Calculated properties

| Formula | Method | Remark | Allen–Feldman κ at 100 K [W/m·K] | Allen–Feldman κ at 150 K [W/m·K] | Allen–Feldman κ at 200 K [W/m·K] | Allen–Feldman κ at 250 K [W/m·K] | Allen–Feldman κ at 400 K [W/m·K] | Allen–Feldman κ at 500 K [W/m·K] |
|---|---|---|---|---|---|---|---|---|
| amorphous B47Al33Si20 oxide | r2SCAN+rVV10 | a learned potential made the glass; this method failed its lab check; its conductivities tend to be low | 0.364 | 0.512 | 0.621 | 0.702 | 0.852 | 0.909 |